Calculated properties

Within DFT (r2SCAN), Au$_{2}$Sn in No. 129 is found to have a density of states N(E) averaged over approximately E$_{F}$ ± 0.2 eV of 0.312 states/eV per atom.
Ga2N in I41/amd was studied in DFT-PBEsol, where its computed band-gap energy equals 0.00 eV.
Be4CdTe5 in I-4m2 (+0.8% uniaxial strain along [001]) was studied in DFT-PBEsol (remark: without LO-TO splitting), where its highest optical phonon frequency at Γ equals 516 cm⁻¹.
Within vdW-DF, Hg$_{2}$Zn$_{2}$SeTe$_{3}$ in No. 115 is found to have an average volume per atom of 33.6 Å³ per atom.
Within HISS, Sr$_{2}$GaAl in No. 160 (remark: doubtful) is found to have a Fermi velocity averaged over the Fermi surface of 3.234 10⁵ m/s.
Within DFT (LDA), ScTaO4 in I-4m2 is found to have a Debye temperature derived from elastic moduli of 430.5 K.
Hf$_{2}$RuSi$_{2}$ in No. 71 was studied in DFT-PBEsol, where its wavenumber of the lowest-lying optical phonon at the Brillouin zone centre (negative if imaginary) equals 126.2 cm⁻¹.
ZrPd$_{3}$B in No. 221 was studied in GAM (remark: without LO-TO splitting), where its highest optical phonon frequency at Γ equals 529 cm⁻¹.
Within hybrid DFT (HSE06), Nb2InC in R-3m (on the lattice of Zr2InC) is found to have a computed band-gap energy of 0.00 eV. Experiment gives unstrained Nb2InC (P63/mmc) a band gap of 0 eV (a metal, no gap).
HgO in P3221 was studied in r²SCAN+D3(BJ), where its wavenumber of the lowest-lying optical phonon at the Brillouin zone centre (negative if imaginary) equals 39.67 cm⁻¹.
AgCo$_{2}$BO$_{4}$ in No. 121 was studied in DFT-PBEsol (remark: not the ground state), where its bulk elastic modulus equals 174 GPa.
magnesium cyanamide in No. 166 was studied in DFT (r2SCAN), where its electron effective mass equals 0.94 mₑ.
Within DFT (r2SCAN), Na3LiO2 in P-4m2 is found to have a computed band-gap energy of 3.18 eV.
Within hybrid DFT (HSE06), CaAgAs in No. 139 (on the lattice of CaLiAs) is found to have a wavenumber of the lowest-lying optical phonon at the Brillouin zone centre (negative if imaginary) of 74.61 cm⁻¹.
ScBiOS2 in Ima2 was studied in BLYP, where its average volume per atom equals 21.1 Å³ per atom.
Ba2TiTaO6 in P4/mmm was studied in vdW-DF-cx (remark: doubtful: it includes the strain energy of another functional's geometry), where its enthalpy of formation equals -3.39 eV/atom.
hcp cobalt in No. 194 (-2% uniaxial strain along [1-100]) was studied in DFT (r2SCAN) (remark: doubtful), where its Fermi velocity averaged over the Fermi surface equals 3.664 10⁵ m/s.
Cd$_{2}$Hg$_{3}$S$_{3}$Se$_{2}$ in No. 44 (-2.4% biaxial strain in the (001) plane) was studied in hybrid DFT (HSE06), where its computed band-gap energy equals 0.68 eV.
lanthanum silver oxysulfide in No. 129 was studied in rSCAN, where its computed band-gap energy equals 1.70 eV.
Si$_{2}$I in No. 166 was studied in DD-r²SCANH, where its computed band-gap energy equals 1.27 eV.
Within DFT (r2SCAN), SnSi3 in P-4m2 is found to have an average volume per atom of 23.4 Å³ per atom.
Within DD-RSH-CAM, LiScNiGe in No. 216 is found to have a computed direct gap E$_{g}$,dir of 1.036 eV.
Sr5Se4Te in I4/m was studied in hybrid DFT (HSE06), where its enthalpy of formation equals -2.19 eV/atom.
CsLiSe in No. 187 was studied in PET-OMAD-S (machine-learned potential), where its wavenumber of the lowest-lying optical phonon at the Brillouin zone centre (negative if imaginary) equals 73.83 cm⁻¹.
zinc zirconate in No. 148 was studied in TASK, where its electron effective mass equals 2.21 mₑ.
Within DFT-PBEsol, Mg$_{4}$IrPtSi$_{2}$ in No. 187 is found to have an enthalpy of formation of -0.62 eV/atom.
Within PBEsol+DMFT, PtPdCo$_{2}$Ni$_{2}$ in No. 44 is found to have a maximum dynamically screened moment of a d shell in the paramagnetic state of 1.383 Bohr magnetons, a maximum equal-time d-shell moment of 1.792 Bohr magnetons and a quasiparticle mass enhancement 1/Z of 3.084.
Within DFT (r2SCAN), CsKLi$_{2}$Se$_{2}$ in No. 99 is found to have an enthalpy of formation of -1.39 eV/atom.
Within DFT-PBEsol, Ta$_{2}$WB$_{6}$ in No. 166 is found to have an enthalpy of formation of -0.52 eV/atom.
Within mBJ, LiSrSb in P63/mmc is found to have a hole effective mass m$_{h}$* harmonically averaged over directions of 0.263 mₑ and a median ħω of optical transitions of 3.566 eV.
Na$_{2}$Mg$_{2}$PSb in No. 99 was studied in DFT (r2SCAN), where its average volume per atom equals 24.2 Å³ per atom.
Within PBEsol+SOC, Co3CuAl2 in P4mm (-1.5% biaxial strain in the (001) plane) is found to have a density of states N(E) averaged over approximately E$_{F}$ ± 0.2 eV of 0.725 states/eV per atom, a largest atomic spin magnetic moment of 1.328 Bohr magnetons and a maximum absolute local orbital moment of 0.048 Bohr magnetons.